monoclinic HfO2, C at the O position complexed with C at the O position, charge -2, on the O site with 4 Hf at 2.14 to 2.25 Å and the O site with 3 Hf at 2.04 to 2.14 Å, atom: Hf with 5 O at 2.03 to 2.48 Å and 2 C at 2.11 to 2.17 Å, 2.1 Å from the defect / PBEsol ΔSCF on r2SCAN geometries (remark: such values missed their lab check, which had only other elements; the frozen core may make Hf's shifts 10 to 20% too large) / Hf 4f binding energy shift with respect to the pristine bulk: -1.90 eV
m-HfO2(001) on a-SiO2, Hf atom (bonded to 6 O at 1.95 to 2.27 Å; 2.3 Å from the defect's centre; 1.4 Å into the monoclinic HfO2 from the interface) at an O vacancy (charge +2; 1.5 Å into the monoclinic HfO2 from the interface) in a stack / PBEsol ΔSCF on HSE06 geometries (remark: atoms' shifts narrowly missed their lab check; one small model of the interface; the frozen core made Hf's shifts 21% too large in test molecules) / Hf 4f CLS vs. the average BE in the defect-free m-HfO2 interior: 1.49 eV / initial-state component of the Hf 4f CLS vs. the mean line in the interior of pristine m-HfO2: 1.46 eV / core-hole screening contribution to the Hf 4f binding energy shift, referenced to the average over interior sites of defect-free m-HfO2: 0.03 eV